Calculated properties

Task: estimate the HSE06 result for the (110) chalcopyrite copper aluminum disulfide surface (9.4 Å film).
Answer: theoretical Eg 2.6 eV
Measurements on bulk CuAlS2 (chalcopyrite, I-42d) find a band gap of 3.5 eV (direct).

Task: estimate the LDA result for CaGa2 (No. 194).
Answer: theoretical Eg 0.0 eV

Task: estimate the LDA result for a two-dimensional structure of CaH4CdO4 (No. 10) (3 layers).
Answer: theoretical Eg 2.6 eV

Task: estimate the PBEsol result for the (010) surface of Na6ZnGe2 (C2/m) (5.2 Å film).
Answer: theoretical Eg 0.0 eV